r²SCAN ΔSCF on r²SCAN+rVV10 geometries run on uncovered (110) face of tungsten, surface W atom (bonded to H and 10 W, and to 2 C of the adsorbate; 0.1 Å above the adsorbate-free surface's top heavy atom) beside intact adsorbed butanal, coverage 0.88 per nm² (remark: its lab check passed, but had no case like this) finished: core-level W 4f7/2 binding energy (from the Fermi level, calibrated to one measured line) = 31.37 eV, core-level W 4f7/2 binding-energy shift (relative to the substrate's own line) = -0.02 eV, initial-state part of the W 4f7/2 shift (relative to the substrate's own line) = 0.12 eV, final-state (screening) part of the W 4f7/2 shift (relative to the substrate's own line) = -0.14 eV